Formula  Symmetry  System  Functional  Strain energy [meV/atom]  Average in-plane normal stress (+ tensile, − compressive) [GPa]
rhombohedral NaScAg2Cl6  R3  (0001) biaxial strain, ε = +1.5%  PBEsol  1.405  0.652